Computed values

Calculations on the etch step (*O)SiCl3 + Cl2(g) → *OCl + SiCl4(g) (Cl2 breaking the last Si-O back bond; once the site has reacted with 2 HCl) on α-cristobalite SiO2(101) surface with a coverage of 4.9 Cl/nm² (in-plane cell area of 1.63 nm²) with r2SCAN+rVV10 yield a zero-point contribution to the activation barrier measured from the adsorbed reactant of -0.02 eV, a ZPE correction to the transition-state energy relative to the separated reactants of 0.00 eV, a ZPE correction to the reactant adsorption energy of 0.01 eV and a ΔZPE of reaction (isolated reactants to isolated products) of -0.01 eV.
Calculations on the etch step Cl2(g) → Cl (on 1 Hf and 1 O) + Cl (on 2 Hf), with the surface's Hf-O formed, and Hf-O parted (Cl2 breaking its Cl-Cl bond) on bare monoclinic HfO2(001) (1.06 nm² cell) with r2SCAN+rVV10 (remark: the saddle covers only a later part of the step; the saddle may be that of another motion; the surface is metastable, as it has a lower form) yield a vibrational zero-point correction to ΔE‡, relative to the first structure on the path of -0.01 eV and a zero-point energy correction to the transition-state energy, relative to the separated reactants of 0.01 eV.
Calculations on the reaction N-H* + GeMe4 → N-GeMe3* + CH4 (first ligand exchange) on β-Si3N4(0001) with 6.0 NH2 and 6.0 NH per nm² (1.50 nm² cell) with r2SCAN+rVV10 yield a zero-point vibrational energy (ZPVE) correction to the barrier from the adsorbed state of -0.10 eV, a zero-point energy correction to the transition-state energy relative to the separated reactants of -0.10 eV, a zero-point energy correction to the adsorption energy before reaction of 0.00 eV and a ΔZPE (separated reactants → separated products) of -0.06 eV.